DFT results

r²SCAN gives ScHOSe (P21/m) an average distance from the Sc site to its 3 nearest neighbors of 2.208 Å.